Simulation summary

formula, symmetry, system, method, remark, ideal work of separation W_sep to create two unrelaxed surfaces [J/m2], "critical stress σ_c for rigid cleavage, estimated at the r²SCAN peak-stress opening [GPa]"
cubic cobalt aluminide, "Pm-3m, cubic", "cleavage on the (211) plane, separated between two adjacent mixed Co–Al layers, originally 1.15 Å apart", PBEsol on rescaled r2SCAN geometries, "not checked against measurements; alternating moments, which are left out, would lower it", 5.92, 36.4